Formula  Functional  Shortest bond from adsorbate Ru to surface Ru [Å]  d_min(C–Ru), adsorbate C to surface Ru [Å]  Longest C–C bond in the adsorbed species [Å]  Longest ruthenium-carbon bond length in the adsorbate [Å]  Adsorbate Ru–H bond length [Å]  Adsorbate C–H bond length [Å]
Ru(cyclo[C(CH2)CHCHCHCH])(MeCp) adsorbed on Ru(0001)  rev-vdW-DF2  2.56  2.14  1.50  2.32  1.85  1.16